Fe3Co2Pt (space group P-3m1); EAM (force field) (remark: without LO-TO splitting); top zone-centre optical mode 294 1/cm
ordered Ta0.75Nb0.25C (space group I4/mmm); PET-MAD-S 1.6 (machine-learned potential) (remark: without LO-TO splitting); top zone-centre optical mode 610 1/cm